Calculated properties

With r²SCAN, we obtain for R-diniobium pentoxide (C2/m) a ρ_calc of 4.50 g cm⁻³, an E_compound − E_competing phases of 8 meV per atom and an energy of cohesion of 6.75 eV per atom. Measurements on Nb2O5 (phase not stated) find a density of 4.47 g/cm³ (given as specific gravity) and a cohesive energy of 6.85 eV per atom (atomization enthalpy at 298 K, from measured heats, thermochemical cycle).

With r²SCAN, we obtain for the (101) surface of FeZn (P4/mmm) an E_surf of 1.74 J m-2.

Calculations on Bi2Ir3Ta3 (P2_1/m) with r2SCAN+rVV10 yield a theoretical electronic band gap of 0.00 eV.

Calculations on CuTaWO7 (P1) with r2SCAN+rVV10 yield a maximum on-site magnetic moment of 0.71 μ_B, a μ_0M_s of 0.02 T and an energetic preference for ferromagnetism over the lowest-lying alternative ordering of -8 meV per magnetic atom.

Calculations on Ba2K2OTe2 (I4/mmm) with DD-RSH-CAM with spin-orbit coupling yield a theoretical electronic band gap of 3.77 eV.

With r²SCAN, we obtain for ScAlSiO5 (P21/c) an atomic volume of 12.7 Å³/atom.

Calculations on C15 Ni2Ca (Fd-3m) with r²SCAN yield a modulus of elasticity in shear of 44 GPa and a Young modulus of 116 GPa.

With r2SCAN+rVV10, we obtain for Cu2AgAsO4 (P1) a ρ_calc of 6.34 g cm⁻³ and an E_compound − E_competing phases of 46 meV per atom.

Calculations on IrPt2O6 (Pmma) (spin polarisation off) with r²SCAN yield a ρ_calc of 11.59 g cm⁻³, an energy of cohesion of 4.65 eV per atom and a total density of states (TDOS) at E_F of 0.343 per eV per atom.

With r2SCAN+rVV10, we obtain for Cr2Y2S5 (P2_1/c) a total magnetic moment per atom of 0.00 Bohr magnetons per atom.

With LDA, we obtain for GaMn3Nb3Ge2 (P-62m) a ρ_calc of 8.81 g cm⁻³, an E_compound − E_competing phases of 47 meV per atom and a total density of states (TDOS) at E_F of 0.54 per eV per atom.

Calculations on MoLaO3 (Pnma) with r²SCAN yield a bulk elastic modulus of 182 GPa.